Computed values

orthorhombic MoGa2B (Cmcm, no. 63); DFT-r2SCAN; volume: 12.7 Å^3/atom